Calculations on tetragonal Cs2SeI4 (space group I4/mmm, No. 139) (ε_biax = -1.5% in the (001) plane) with r²SCAN+D4 yield a lowest Γ-point phonon frequency excluding acoustic modes (imaginary reported as negative) of 11.30 cm-1, an average electronic part of the relative permittivity of 3.813 and a n_avg (long-wavelength limit, mean over directions) of 1.953.

With PBEsol, we obtain for tetragonal MgBeZn2O4 (space group I-42m, No. 121) a conduction-band effective mass of 0.29 m_0.

With r2SCAN, we obtain for orthorhombic SnO2 (space group Ibam, No. 72) a ρ of 4.899 g cm⁻³, a mean nearest-neighbour distance of 1.962 angstrom, a cell length a of 4.009 angstrom, a unit cell dimension b of 13.72 angstrom, a c-axis length of 11.14 angstrom and an average bond length from Sn to its 4 closest atoms of 1.979 angstrom. Experiment gives SnO2 (tetragonal, P42/mnm) a density of 7 g/cm³.

Calculations on K2Li2SeS (space group Imma) with LDA yield a bulk modulus B of 33 GPa.